At the r2SCAN+rVV10 level, the reaction [C2H3O2]* + Mo(CO)6 → [C2H3O2]Mo(CO)5* + CO at a full inhibitor layer of acetic acid (bound by AcOH + OH* → C2H3O2* + H2O; 3.4 per nm²), less one molecule per cell, on amorphous SiO<sub>2</sub> surface bearing 4.1 OH groups per nm² (supercell area of 1.45 nm²) (remark: not checked against measurements; one patch of a glass that a learned potential made; the slab has a lower form) shows a transition-state energy referenced to the reactants at infinite separation of 0.83 eV, an activation barrier from the adsorbed state of 1.48 eV, a reaction energy from the separated reactants to the adsorbed products of 0.28 eV and a ΔE<sub>rxn</sub> (separated reactants → separated products) of 0.47 eV.